Computed values

Task: estimate the MS1 result for Pt incorporated on the Au sublattice (5-fold site) in In$_4$Au$_3$La (space group P4/mmm, no. 123) (1-in-12 replacement).
Answer: N(E) within ~0.4 eV of E$_F$ 0.414 states/eV per atom

Q: What does TM give for the neutral Ti self-interstitial in Ti$_2$Ge (space group P4/nmm, no. 129) (in the titanium-rich limit, using a cell of 24 atoms) (remark: doubtful: it includes the strain energy of another functional's geometry)?
A: The formation energy is 3.14 eV.